First-principles data

| formula | space group | system | theory | remark | result |
|---|---|---|---|---|---|
| ordered Sb2Se0.5Te2.5 | C2/m | - | DFT-LDA | - | Voigt–Reuss–Hill shear modulus 26.71 GPa; Hill Young's modulus EH 66.55 GPa; Hill-averaged Poisson ratio 0.246; aggregate compressional wave velocity VP 3.450 km/s; polycrystalline transverse sound velocity 2.003 km/s; Debye temperature from elastic wave velocities 212.9 K |
| Cl6PbTi | R3 | - | DFT-LDA | - | hole effective mass (harmonic mean over directions) 1.708 mₑ |
| Co2GeNi2Si | Pm | Pt atom occupying a Ni lattice site (next to 5 Co, 2 Ge, 3 Ni and 3 Si), with 25% platinum | r2SCAN meta-GGA | - | DOS within ~0.4 eV of EF 0.481 states/eV per atom; spin polarization near EF -29.73 %; net spin magnetic moment per cell 4.582 μB; largest single-site spin moment (m_max) 1.403 μB |
| AgAl3 | R-3m | - | DFT (PBEsol) | - | DOS within ~0.2 eV of EF 0.354 states/eV per atom |
| B4 MgSe | - | (11-20) slab, t_film = 8.4 Å | PBE+D3(BJ) | - | valence band maximum below the vacuum level 6.26 eV |
| rock-salt MgO | - | In atom occupying a Mg lattice site, 1 out of 16 | DFT (PBEsol) | doubtful | net spin magnetic moment per cell 0.406 μB; largest single-site spin moment (m_max) 0.120 μB |
| GaInO4Zn | R3m | neutral O vacancy (next to 3 In and 1 Zn), supercell of 28 atoms | DFT (PBEsol) | - | mean outward displacement of first-shell atoms from the defect site -0.097 Å; maximum change in position of a host atom 0.271 Å |
| AlGa2InSb4 | R3m | (11-20) slab, t_film = 4.4 Å | r²SCAN+rVV10 | doubtful: it includes the strain energy of another functional's geometry | E_surf 0.53 J m-2 |